Simulation summary

Calculations on the Ag1 Li2 Mg1 (331) surface (Fm-3m, #225) with r2SCAN yield a workfunction of 3.29 eV. With r2SCAN, we obtain for the Be2 Fe2 Ga1 Ni1 (101) surface (P4/mmm, #123) a workfunction of 4.28 eV. Calculations on the (112) surface of Nb5GeSb2 (I4/mcm) with r2SCAN+rVV10 yield a workfunction of 3.87 eV. Calculations on the Ti1 V2 (20-21) surface (P-3m1, #164) with r2SCAN+rVV10 yield a workfunction of 3.57 eV. Calculations on the Sc1 Te3 (010) surface (Cmcm, #63) with r2SCAN+rVV10 yield a workfunction of 4.80 eV. Calculations on the (10-10) surface of Mo4N3H (P63/mmc) with PBEsol yield a workfunction of 4.66 eV. Calculations on the (01-11) surface of VMo2 (P-3m1) with r2SCAN yield a workfunction of 4.63 eV. Calculations on the Mo1 Ti3 (105) surface (Immm, #71) with r2SCAN yield a workfunction of 3.75 eV. With PBEsol, we obtain for the (102) surface of Ta3Os (P4/mmm) a workfunction of 4.72 eV. Calculations on the In1 Mg1 (130) surface (I41/a, #88) with r2SCAN yield a workfunction of 3.95 eV. With r2SCAN, we obtain for the B1 Re1 Ru1 (110) surface (Cmmm, #65) a workfunction of 5.31 eV. With r2SCAN, we obtain for the In1 P1 Rh2 (001) surface (Pmmn, #59) a workfunction of 3.78 eV. Calculations on the tetragonal rutile vanadium dioxide (110) surface with r2SCAN yield a workfunction of 5.77 eV. In experiments on VO2 (P21/c), the work function is 4.81 eV. Calculations on the Mo1 Si1 Tc2 (110) surface (P4/mmm, #123) with PBEsol yield a workfunction of 4.72 eV. Calculations on the Hg1 Pt1 (111) surface (P4/mmm, #123) with PBEsol yield a workfunction of 4.61 eV. With r2SCAN+rVV10, we obtain for the Cs1 Cu1 La1 Te3 (010) surface (Cmcm, #63) a workfunction of 3.16 eV.